DFT results

Calculations on the Lu–Hf pair (neutral atoms, isolated) (most stable electronic state found, E = 0 for the dissociated atoms) with scalar-relativistic LDA (remark: not checked against measurements) yield an interatomic potential at 0.9 Å of 423.2 eV and an interatomic potential at 1 Å of 249.7 eV.
Calculations on the F–Sb pair (neutral atoms, isolated) (most stable electronic state found, E = 0 for the dissociated atoms) with scalar-relativistic CCSD(T) (remark: not checked against measurements) yield an interatomic potential at 0.5 Å of 917.6 eV, an interatomic potential at 0.6 Å of 515.6 eV, an interatomic potential at 0.7 Å of 307.1 eV, an interatomic potential at 0.8 Å of 192.5 eV, an interatomic potential at 0.9 Å of 123.3 eV and an interatomic potential at 1 Å of 75.02 eV.
With scalar-relativistic CCSD(T), we obtain for the Pd–Ba pair (neutral atoms, isolated) (most stable electronic state found, E = 0 for the dissociated atoms) (remark: not checked against measurements) an interatomic potential at 1.3 Å of 66.88 eV, an interatomic potential at 1.4 Å of 41.65 eV, an interatomic potential at 1.5 Å of 25.50 eV, an interatomic potential at 1.6 Å of 15.06 eV, an interatomic potential at 1.8 Å of 3.932 eV and an interatomic potential at 2 Å of -0.561 eV.
Calculations on the He–Ag pair (neutral atoms, isolated) (most stable electronic state found, E = 0 for the dissociated atoms) with scalar-relativistic Hartree-Fock (remark: not checked against measurements) yield an interatomic potential at 2.2 Å of 0.385 eV, an interatomic potential at 2.4 Å of 0.249 eV, an interatomic potential at 2.6 Å of 0.163 eV and an interatomic potential at 2.8 Å of 0.107 eV.
Calculations on the Ag–Te pair (neutral atoms, isolated) (most stable electronic state found, E = 0 for the dissociated atoms) with scalar-relativistic CCSD(T) (remark: not checked against measurements) yield an interatomic potential at 0.9 Å of 436.1 eV, an interatomic potential at 1 Å of 280.2 eV, an interatomic potential at 1.1 Å of 178.5 eV, an interatomic potential at 1.2 Å of 113.5 eV, an interatomic potential at 1.3 Å of 72.48 eV and an interatomic potential at 1.4 Å of 46.05 eV.
Calculations on the Y–Au pair (neutral atoms, isolated) (most stable electronic state found, E = 0 for the dissociated atoms) with scalar-relativistic LDA (remark: not checked against measurements) yield an interatomic potential at 1.4 Å of 38.58 eV, an interatomic potential at 1.5 Å of 23.79 eV, an interatomic potential at 1.6 Å of 14.18 eV, an interatomic potential at 1.8 Å of 3.593 eV, an interatomic potential at 2 Å of -1.207 eV and an interatomic potential at 2.2 Å of -3.255 eV.
Calculations on the Fe–Te pair (neutral atoms, isolated) (most stable electronic state found, E = 0 for the dissociated atoms) with scalar-relativistic MP2 (remark: not checked against measurements) yield an interatomic potential at 1.5 Å of 15.94 eV, an interatomic potential at 1.6 Å of 9.834 eV, an interatomic potential at 1.8 Å of 2.312 eV, an interatomic potential at 2 Å of -0.752 eV and an interatomic potential at 2.2 Å of -1.709 eV.
Calculations on the Li–Cs pair (neutral atoms, isolated) (most stable electronic state found, E = 0 for the dissociated atoms) with scalar-relativistic ωB97M-V (remark: not checked against measurements) yield an interatomic potential at 0.35 Å of 963.6 eV, an interatomic potential at 0.4 Å of 700.8 eV, an interatomic potential at 0.45 Å of 525.9 eV, an interatomic potential at 0.5 Å of 403.1 eV, an interatomic potential at 0.6 Å of 245.1 eV and an interatomic potential at 0.7 Å of 153.8 eV.
With scalar-relativistic PBE0, we obtain for the H–B pair (neutral atoms, isolated) (most stable electronic state found, E = 0 for the dissociated atoms) (remark: not checked against measurements) an interatomic potential at 0.6 Å of 11.23 eV, an interatomic potential at 0.7 Å of 4.584 eV, an interatomic potential at 0.8 Å of 0.729 eV, an interatomic potential at 0.9 Å of -1.472 eV and an interatomic potential at 1 Å of -2.674 eV.
With scalar-relativistic PBE0, we obtain for the Mg–W pair (neutral atoms, isolated) (most stable electronic state found, E = 0 for the dissociated atoms) (remark: not checked against measurements; lacks spin-orbit coupling, which matters here) an interatomic potential at 1.5 Å of 15.31 eV, an interatomic potential at 1.6 Å of 11.15 eV, an interatomic potential at 1.8 Å of 5.590 eV, an interatomic potential at 2 Å of 2.345 eV, an interatomic potential at 2.2 Å of 0.601 eV and an interatomic potential at 2.4 Å of -0.265 eV.
With scalar-relativistic r2SCAN, we obtain for an isolated pair of neutral Te and Cs atoms (lowest electronic state found, relative to the separate atoms) (remark: not checked against measurements) an interatomic potential at 2.4 Å of 0.497 eV, an interatomic potential at 2.6 Å of -1.064 eV and an interatomic potential at 2.8 Å of -1.853 eV.
With scalar-relativistic ωB97M-V, we obtain for an isolated pair of neutral Sb and W atoms (lowest electronic state found, relative to the separate atoms) (remark: not checked against measurements) an interatomic potential at 0.4 Å of 8261.0 eV, an interatomic potential at 0.45 Å of 5703.6 eV, an interatomic potential at 0.5 Å of 4065.4 eV, an interatomic potential at 0.6 Å of 2218.3 eV, an interatomic potential at 0.7 Å of 1269.7 eV and an interatomic potential at 0.8 Å of 747.8 eV.
With scalar-relativistic r2SCAN, we obtain for the Ar–Tc pair (neutral atoms, isolated) (most stable electronic state found, E = 0 for the dissociated atoms) (remark: not checked against measurements) an interatomic potential at 0.6 Å of 810.0 eV, an interatomic potential at 0.7 Å of 494.9 eV and an interatomic potential at 0.8 Å of 306.1 eV.
With scalar-relativistic CCSD(T), we obtain for the Ne–Zn pair (neutral atoms, isolated) (most stable electronic state found, E = 0 for the dissociated atoms) (remark: not checked against measurements) an interatomic potential at 0.15 Å of 10107.4 eV, an interatomic potential at 0.2 Å of 5764.8 eV, an interatomic potential at 0.25 Å of 3661.8 eV, an interatomic potential at 0.3 Å of 2441.4 eV, an interatomic potential at 0.35 Å of 1640.7 eV and an interatomic potential at 0.4 Å of 1134.0 eV.
Calculations on the P–Tl pair (neutral atoms, isolated) (most stable electronic state found, E = 0 for the dissociated atoms) with scalar-relativistic MP2 (remark: not checked against measurements; lacks spin-orbit coupling, which matters here) yield an interatomic potential at 1.6 Å of 9.149 eV, an interatomic potential at 1.8 Å of 2.693 eV, an interatomic potential at 2 Å of 0.168 eV, an interatomic potential at 2.2 Å of -0.819 eV and an interatomic potential at 2.4 Å of -1.242 eV.
Calculations on the C–P pair (neutral atoms, isolated) (most stable electronic state found, E = 0 for the dissociated atoms) with scalar-relativistic MP2 (remark: not checked against measurements) yield an interatomic potential at 1.3 Å of -2.446 eV and an interatomic potential at 1.4 Å of -4.096 eV.